First-principles data

1. amorphous SiO2 surface with an OH density of 4.1 nm⁻², TiCl4 adsorbed on a full inhibitor layer of acetic acid (bound by AcOH + OH* → C2H3O2* + H2O; 3.4 per nm²), A = 1.45 nm² per cell: transition-state theory on rev-vdW-DF2//r2SCAN+rVV10 (remark: not checked against measurements; one patch of a glass that a learned potential made; the slab has a lower form; with estimated vibrations) Arrhenius activation energy of molecular desorption (250 °C) 0.64 eV, log10 of the rate constant of molecular desorption in s⁻¹ (150 °C) 9.9, log10 of the rate constant of molecular desorption in s⁻¹ (250 °C) 11.4, log10 of the rate constant of molecular desorption in s⁻¹ (350 °C) 12.4